Simulation summary

Zr6RhSe2 (#189) | r²SCAN | worst-axis ρ0λ: 51.0 ×10⁻¹⁶ Ω m²
BaRu2Sb2 (I4/mmm) | r²SCAN+rVV10 | worst-axis ρ0λ: 31.3 ×10⁻¹⁶ Ω m²
Sc5Mg2Hf (I4/mmm) | r²SCAN | worst-axis ρ0λ: 43.7 ×10⁻¹⁶ Ω m²
Sr5Ga2Sb (#140) | r²SCAN | worst-axis ρ0λ: 85.6 ×10⁻¹⁶ Ω m² | spin polarization of the current: 8 %
La3Pd3Ga (C2/m) | r²SCAN | worst-axis ρ0λ: 29.7 ×10⁻¹⁶ Ω m²
Y3Ru (Cmcm) | r²SCAN | worst-axis ρ0λ: 32.3 ×10⁻¹⁶ Ω m²
Mg10In6Ga (#162) | r²SCAN | worst-axis ρ0λ: 13.6 ×10⁻¹⁶ Ω m²
MoNi9Zn2 (#123) | r²SCAN | worst-axis ρ0λ: 157 ×10⁻¹⁶ Ω m²
Fe4Co3 (#139) | r²SCAN | worst-axis ρ0λ: 12.6 ×10⁻¹⁶ Ω m² | spin polarization of the current: 83 %
ordered Mg0.5Zn1.5Hf (#123) | r²SCAN | worst-axis ρ0λ: 17.0 ×10⁻¹⁶ Ω m²
ScCu4Zn2Al (R-3m) | r²SCAN | worst-axis ρ0λ: 11.3 ×10⁻¹⁶ Ω m²
LaIrGaN (P4/nmm) | r²SCAN | worst-axis ρ0λ: 42.9 ×10⁻¹⁶ Ω m²
ordered Sr0.5Ca0.5Ag5 (#47) | r²SCAN | worst-axis ρ0λ: 16.1 ×10⁻¹⁶ Ω m²
Ba2PdSn2 (C2/m) | r²SCAN | worst-axis ρ0λ: 214 ×10⁻¹⁶ Ω m²
Y2MnC4 (#2) | r²SCAN | worst-axis ρ0λ: 50.2 ×10⁻¹⁶ Ω m²
Cu2ZnIn (#123) | r²SCAN | worst-axis ρ0λ: 15.5 ×10⁻¹⁶ Ω m²